DFT results

compound; space group; system; experiment; theory; remark; κe (Wiedemann–Franz, 300 K) [W/m-K]; κL along a [W/m-K]; κ_lat (b axis) [W/m-K]; phonon thermal conductivity parallel to c [W/m-K]
MoN; P63/mmc; at 300 K; MoN (phase not stated): thermal conductivity 16 W/(m K) (ceramic, 298 K, pressed and sintered); DFT-r2SCAN; "metallic, and in good metals electrons carry most of the heat; the lattice part leaves out scattering by electrons, so may be too high"; 39; 27; 27; 20